KAg2VO4 (I-42m), neutral V-on-Ag antisite, 32-atom cell, from the pure elements / PBEsol / ΔEf -1.18 eV
Cd5MgSTe5 (P3m1), neutral Te-site vacancy (site 4 of 5), 36-atom cell, from the pure elements / PBEsol / ΔEf 2.55 eV
ZnPd2Mg (I4/mmm), neutral interstitial N, 32-atom cell, from the pure elements / HSE06 (remark: doubtful: it includes the strain energy of another functional's geometry) / ΔEf 2.30 eV
CuAg2BaF8 (I-4), neutral native Cu interstitial, 24-atom cell, from the pure elements / r2SCAN (remark: doubtful: the cell, or its vacuum, may be too small for this result) / ΔEf -1.99 eV
In9Ag3Ni2Pd (P3m1), neutral In-site vacancy (next to 3 Ag, 6 In, 1 Ni and 1 Pd), 45-atom cell, from the pure elements / r2SCAN+rVV10 / ΔEf 1.17 eV
2H-chromium disulfide (P63/mmc), neutral S-site vacancy, 24-atom cell, Cr-rich / rVV10 (remark: doubtful) / ΔEf 1.21 eV
Sc4InGeC2 (P-6m2), neutral Ge vacancy, 32-atom cell, from the pure elements / HSE06 (remark: doubtful: it includes the strain energy of another functional's geometry) / ΔEf 1.46 eV
Al3In2Sb5 (I-4m2), neutral Al-site vacancy (site 2 of 2), 30-atom cell, from the pure elements / HSE06 (remark: doubtful: it includes the strain energy of another functional's geometry) / ΔEf 3.39 eV
AlY3O (Pm-3m), neutral O-site vacancy, 40-atom cell, from the pure elements / LDA (remark: doubtful: it includes the strain energy of another functional's geometry) / ΔEf 7.21 eV
GaNi3La2Ge4 (P-4m2), neutral Ga-on-La antisite defect, 30-atom cell, from the pure elements / GAM (remark: doubtful: it includes the strain energy of another functional's geometry) / ΔEf 2.90 eV
Mn2InTaO6 (R3), neutral Ta-on-In antisite, 40-atom cell, from the pure elements / r2SCAN / ΔEf -0.50 eV
B5N4P (Imm2), neutral interstitial Li, 70-atom cell, from the pure elements / r2SCAN+rVV10 (remark: doubtful: the cell isn't fully relaxed) / ΔEf 5.02 eV